We ran r2SCAN+rVV10 on a neutral P vacancy in BaCd2P2 [P-3m1] (P-rich) and found that its formation energy without structural relaxation is 3.09 eV and its ΔM_net is 1 μ_B.
When the CsSbClF₃ (101) surface [I-42m] (top layer a half-occupied layer of F, then a half-occupied layer of F and F) is calculated with DFT-r2SCAN, the scalar surface stress ½ Tr f (positive if tensile) is 0.0 N/m.